1. ZrRb₂Cl₂Br₄ in No. 12, uniaxially strained by +2% along [010]: DD-RSH-CAM calculated E_gap 5.76 eV
2. ZnNa₂O₂ in No. 72: GW (G0W0@r2SCAN) calculated E_gap 3.48 eV
3. monoclinic nickel diphosphide in No. 15, -1.5% biaxial strain parallel to (010): revTPSS calculated E_gap 0.28 eV; vs measured: unstrained NiP2 (monoclinic, C2/c): band gap = 0.5 eV (polycrystal, thermal gap extrapolated to 0 K, resistivity vs temperature)
4. IrRuMoO₆ in No. 156, -1% biaxial strain parallel to (0001): HSE12s calculated E_gap 0.00 eV
5. β-beryllium oxide, +1% biaxial strain parallel to (110): GW (G0W0@r2SCAN) calculated E_gap 10.15 eV; vs measured: unstrained BeO (P63mc): band gap = 10.6 eV
6. Mg₄KAs₃ in No. 123, cell parameters taken from KMg₄Sb₃: AM05 calculated E_gap 0.83 eV
7. Ga₃In₂N₄Sb in No. 160: DFT-HSE06 calculated E_gap 0.00 eV
8. yttrium oxytelluride in No. 139, at 5 GPa: DFT-HSE06 calculated E_gap 1.72 eV